First-principles data

Hg2Ag3CuSi2Se4Te4 (C2, no. 5) | HSE | absorption edge at α = 10 μm⁻¹ 2.130 eV | 589 nm reflectivity 32.54 % | n at 589 nm 3.600 | k at 589 nm 0.432 | n at 193 nm 1.968 | k at 193 nm 1.834
LuYO3 (Pnma, no. 62) | GGA-PBEsol | absorption edge at α = 10 μm⁻¹ 5.076 eV | 589 nm reflectivity 14.46 % | n at 589 nm 2.227 | k at 589 nm 0.000 | n at 193 nm 2.710 | k at 193 nm 1.134
GaAlMgGeN4 (Ima2, no. 46) | r²SCAN | absorption edge at α = 10 μm⁻¹ 4.079 eV | 589 nm reflectivity 15.94 % | n at 589 nm 2.326 | k at 589 nm 0.072 | n at 193 nm 2.814 | k at 193 nm 0.892
Na2TiF6 (P-31m) | GGA-PBEsol | absorption edge at α = 10 μm⁻¹ 4.965 eV | 589 nm reflectivity 5.503 % | n at 589 nm 1.613 | k at 589 nm 0.000 | n at 193 nm 1.237 | k at 193 nm 0.187 [experiment: Na2TiF6 (P321): refractive index 1.412 (at 589 nm, least principal value)]
Bi5Sb3O14 (P-1, no. 2) | HSE | absorption edge at α = 10 μm⁻¹ 2.780 eV | 589 nm reflectivity 17.16 % | n at 589 nm 2.414 | k at 589 nm 0.000 | n at 193 nm 2.458 | k at 193 nm 1.256
ordered LiHf0.75Ti0.25RhPb (P-43m, no. 215) | r²SCAN | absorption edge at α = 10 μm⁻¹ 1.663 eV | 589 nm reflectivity 54.70 % | n at 589 nm 5.637 | k at 589 nm 2.393 | n at 193 nm 1.025 | k at 193 nm 2.560
BaSiN2 (I-42d) | GGA-PBEsol | absorption edge at α = 10 μm⁻¹ 2.839 eV | 589 nm reflectivity 21.67 % | n at 589 nm 2.742 | k at 589 nm 0.000 | n at 193 nm 2.378 | k at 193 nm 1.542
ordered BiSbSe0.5Te2.5 (P2/m, no. 10) | r2SCAN+D4 | absorption edge at α = 10 μm⁻¹ 1.141 eV | 589 nm reflectivity 61.76 % | n at 589 nm 5.791 | n at 193 nm 1.109 | k at 193 nm 1.125